* vacancy-compensated Sr-doped ZrO2 in the antipolar Pbca structure, 6.25% Sr on cation sites, 3.12% V_O on O sites, fully relaxed, single Zr30Sr2O62 SQS: r2SCAN+rVV10 effective coordination number of strontium 7.3, average bond distance of Sr to its bonded neighbors 2.529 angstrom, effective coordination number of zirconium 6.6, average bond distance of Zr to its bonded neighbors 2.139 angstrom, effective coordination number of oxygen 3.3, average bond distance of O to its bonded neighbors 2.142 angstrom
* amorphous HfO2 with 6.7 OH/nm², reaction HfCp(OMe)3 → Hf(C5H5)(OMe)2* + OMe* (HfCp(OMe)3 = (cyclopentadienyl)trimethoxohafnium), 1.19 nm² supercell: optB88-vdW//r2SCAN+rVV10 (remark: not checked against measurements; one patch of a glass that a learned potential made) reaction energy to the adsorbed products, relative to the separated reactants -2.24 eV
* NaCl-type ZrP, at the r2SCAN equilibrium geometry: r2SCAN ballistic-limit conductance per cross-sectional area, current crossing the (001) plane 0.699 ×10¹⁵ S/m², ballistic-limit conductance per cross-sectional area, current crossing the (110) plane 0.795 ×10¹⁵ S/m², ballistic-limit conductance per cross-sectional area, current crossing the (111) plane 0.838 ×10¹⁵ S/m²
* elementary step CH3OH* + * → CH3* + OH* on tetragonal MoSi2(112) with Si termination: RPBE//rev-vdW-DF2 energy barrier for the surface reaction from the adsorbed initial state 0.80 eV, Ea,app (from the gas-phase reactant) 0.59 eV